Compound, Space group, Method, Result
Ca7Ni4Ge13, P4/m, r2SCAN, partial DOS of Ca 3d states at EF per eV and Ca atom 0.28; partial DOS of Ni 3d states at EF per eV and Ni atom 0.52; partial DOS of Ge 4s states at EF per eV and Ge atom 0.046; partial DOS of Ge 4p states at EF per eV and Ge atom 0.38
C12H13F3N2O5, "P1, #1", r2SCAN+rVV10 shifted to the HSE06 gap, photon energy hν at the 1 per micron onset of direct absorption 3.23 eV; calculated E_onset − Eg 0.01 eV; photon energy hν at the 10 per micron onset of direct absorption 3.24 eV; direct absorption coefficient at 589 nm 0.00 per μm; photovoltaic efficiency limit of a 0.5 μm film from direct optical transitions 2.6 %
WMo, Imma, r2SCAN, formation energy from the elements 0.0 eV atom⁻¹
Cs2PdSb2, Cmcm, r2SCAN+rVV10, average Bader charge of Cs 0.72 e; average Bader charge of Pd -0.51 e; average Bader charge of Sb -0.46 e
Sr2Al7Si, P-4m2, r2SCAN, reflectivity at 450 nm 64 %; reflectivity at 550 nm 61 %; reflectivity at 633 nm 59 %; reflectivity at 650 nm 59 %
NdPdGa, "Pnma, #62", r2SCAN, "ħω_p (intraband, unscreened) 3.26 eV; unscreened plasma energy (minimum over polarisation directions) 2.81 eV; lowest plasmon energy 12.97 eV; plasmonic FOM (−Re ε/Im ε) at 633 nm 0.33; solar energy absorption of an opaque layer 39 %; light transmittance τv of a 10 nm layer 34 %"
Ca6Zn5Ga, "Cmmm, #65", r2SCAN, main component Vzz of the EFG tensor at Ga -0.80 ×10²¹ V/m²; gallium electric field gradient (EFG) asymmetry parameter 0.09; Ga quadrupolar coupling constant CQ (absolute value) 3.33 MHz; max. NQR freq. (Ga) 1.67 MHz
KTlAgCl3, "P21/m, #11", r2SCAN+rVV10, me* along c 0.49 m₀; me* along b 0.74 m₀
Pd4CuZn5, P4/mmm, r2SCAN, partial DOS of Pd 4d states at EF per eV and Pd atom 0.13; partial DOS of Cu 3d states at EF per eV and Cu atom 0.066; partial DOS of Zn 3d states at EF per eV and Zn atom 0.006
Ti3O3N2, "Cm, #8", r2SCAN, elastic stiffness C11 327 GPa; elastic stiffness C12 159 GPa; elastic stiffness C13 79.8 GPa; elastic stiffness C22 362 GPa; elastic stiffness C23 152 GPa; elastic stiffness C33 329 GPa
Ca2CoIrO6, "P21/c, #14", r2SCAN+U, Co spin moment magnitude (with SOC) 2.60 μB; Ir spin moment magnitude (with SOC) 1.02 μB
BaCuCl3, P21/c, r2SCAN+rVV10, formation energy from the elements -2.0 eV atom⁻¹
Yb2Cu(BO3)2, "C2/m, #12", r2SCAN, formation energy from the elements -2.7 eV atom⁻¹
Cs2PbZnCl6, "Fm-3m, #225", r2SCAN+rVV10, effective mass of electrons 0.36 m₀
Zr2Pd2AlBi, I-42d, r2SCAN shifted to the HSE06 gap+SOC, calculated E_onset − Eg 0.25 eV; photon energy hν at the 10 per micron onset of direct absorption 1.37 eV; direct absorption coefficient at 589 nm 49 per μm; photovoltaic efficiency limit of a 0.5 μm film from direct optical transitions 18.5 %
MgF2, Pa-3, r2SCAN+SOC, SO split-off energy 0.036 eV; SOC-induced valence-band spin splitting 0.00 meV; valence-band spin-splitting constant 0.00 eV Å; conduction band spin-splitting energy 0.00 meV; spin-splitting strength α in the conduction band 0.00 eV Å
Cs2PtH4, "P42/mnm, #136", r2SCAN, basal-plane hole effective mass 24 m₀; hole effective mass along the c axis 11 m₀
Cu6OF11, "P1, #1", r2SCAN, electron effective mass along a direction 2° from [110] 1.4 m₀; electron effective mass along a direction 2° from [1−10] 8.0 m₀
LaCu2Sb2O4S2, "I4/mmm, #139", r2SCAN+rVV10, ρλ product along the least favorable axis 382 ×10⁻¹⁶ Ω m²
C7H10F6O4, "C2/c, #15", r2SCAN+rVV10, average Bader charge of C 0.98 e; average Bader charge of H 0.18 e; average Bader charge of O -1.15 e; average Bader charge of F -0.68 e
Hf3Mn2In, P4/mmm, r2SCAN, ε2^inter(0.5 eV) 16; ε2^inter(0.75 eV) 30; ε2^inter(1 eV) 21; ε2^inter(1.25 eV) 22; ε2^inter(1.5 eV) 20; ε2^inter(2 eV) 23
V3Fe5, "Cmmm, #65", r2SCAN, ε2^inter(0.5 eV) 56; ε2^inter(0.75 eV) 47; ε2^inter(1 eV) 40; ε2^inter(1.25 eV) 31; ε2^inter(1.5 eV) 24; ε2^inter(2 eV) 21
Y2Pd14B5, "I41/amd, #141", r2SCAN, Bader volume averaged over Y sites 13.4 Å3; Bader volume averaged over Pd sites 16.0 Å3; Bader volume averaged over B sites 7.7 Å3
Y4Ir2Pd, R-3m, r2SCAN, modulus of rigidity (G) 39.2 GPa; E-modulus 104 GPa; Poisson's ratio (μ) 0.33; crystal density 8.81 g/cm3; bulk modulus of elasticity 102 GPa; AU 0.83